Computed values

Within hybrid DFT (HSE06), a neutral missing boron atom (VB) (site 3 of 3) in orthorhombic AlB2P3 [Pmm2] (48-atom cell) is found to have a computed widest band gap in the vicinity of the Fermi level of 0.694 eV and a computed ε(lowest unoccupied) − ε(highest occupied) of 0.000 eV.
The (100) surface of Sc4SiPS2 [I-4m2] (5.2 Å film) was studied in hybrid DFT (HSE06), where its computed VBM–CBM gap equals 0.0 eV.